Crystal  Symmetry  System  Theory  Remark  Result
kawazulite (Bi2Te2Se)  -  substitutional antimony on the bismuth site, 1 in 14  r²SCAN+D3(BJ)  -  lattice constant a 4.297 Å; lattice constant c 30.97 Å; mean distance from the doped site to its 6 nearest neighbours 3.030 Å; change in volume per atom -0.368 %
NbMoS2Se2  No. 6  substitutional arsenic on the selenium site (site 4 of 4), 1 in 8  HSE06+D3(BJ)  doubtful: this method may have relaxed the cell to another structure than the given one  substitution energy 1.73 eV
1T-ZrTe2  -  substitutional tantalum on the zirconium site, 1 in 9  rev-vdW-DF2  -  substitution energy 1.91 eV
Y6Rh5Ga  No. 71  (001)-oriented surface, 14.5 Å film  PBEsol  -  work function 3.40 eV
RbBS2  R-3c  (10-10) surface, 7.6 Å film  PET-OMAD-S (machine-learned potential)  -  surface energy 0.29 J/m2
Zr2TiGa2  No. 127  (100)-oriented surface, 7.0 Å film  BEEF-vdW  doubtful: it includes the strain energy of another functional's geometry  surface energy 2.03 J/m2
Cd3ZnSTe3  Amm2  neutral Zn-on-S antisite, 32-atom cell  r2SCAN  -  computed widest gap near the Fermi level 0.594 eV; computed gap between filled and empty levels 0.594 eV
Y3Sc2InN6  No. 65  (010)-oriented surface, 7.1 Å film  SevenNet-0 (machine-learned potential)  -  surface energy 1.02 J/m2
Au6Cu3Ga2  No. 2  (100)-oriented surface, 9.1 Å film  HSE06  -  computed band gap 0.00 eV
BaGa4  No. 139  (100)-oriented surface, 13.6 Å film  MGGAC  doubtful  density of states within about 0.2 eV of the Fermi level 0.389 states/eV per atom
Cu2CrSe4  No. 121  free-standing 2D crystal, 1 layer  rVV10  -  cleavage energy 0.45 J/m2
FeCu4SeS3  Cm  -  MACE-MPA-0 (machine-learned potential)  -  energy of formation -0.25 eV/atom
Y4C5  No. 55  substitutional boron on the carbon site (site 1 of 3), 1 in 20  HSE06  doubtful: the cells may differ in a second way, such as a distortion that only some of them made, so their differences needn't come from the stated change  density of states within about 0.4 eV of the Fermi level 0.262 states/eV per atom
Ag3Te2  No. 3  substitutional gold on the silver site (10-fold site), 1 in 18  r2SCAN  -  density of states within about 0.4 eV of the Fermi level 0.470 states/eV per atom
triclinic CaGe2O5  -  substitutional barium on the calcium site, 1 in 4  PBEsol  -  computed widest gap near the Fermi level 2.519 eV; computed gap between filled and empty levels 2.519 eV
YGaO3  No. 15  neutral oxygen-site vacancy (site 1 of 3), 40-atom cell, from the pure elements  MACE-MPA-0 (machine-learned potential)  -  defect formation energy 5.41 eV
Zr5Al2Sb  No. 69  neutral aluminum-site vacancy, 32-atom cell  r2SCAN  doubtful: the average over energy may be far from the value at the Fermi level itself, and can even change the other way  density of states within about 0.4 eV of the Fermi level 0.982 states/eV per atom
FeAu4Zn3  No. 123  -  r2SCAN  -  net moment 0.40 μB/atom
ScAu5  P-62m  -  HSE06  -  density of states within about 0.2 eV of the Fermi level 0.414 states/eV per atom
Sr2BeP2  No. 36  neutral lithium at an interstitial site, 30-atom cell  PBEsol  -  density of states within about 0.4 eV of the Fermi level 0.101 states/eV per atom
Cu3N  No. 221  substitutional arsenic on the copper site, 16.7% As  rMS-RPBEl  -  computed gap between filled and empty levels 0.000 eV
Ga2Se2Te  I41md  Sb substituting for Te, 1 in 6  HSE06  -  substitution energy 1.32 eV
CuGaSeTe  No. 24  -  PBEsol  -  bulk modulus 63 GPa
Heusler ZrNi2In  No. 225  -  PBEsol  -  density of states within about 0.2 eV of the Fermi level 0.801 states/eV per atom; mean Fermi velocity 3.373 10⁵ m/s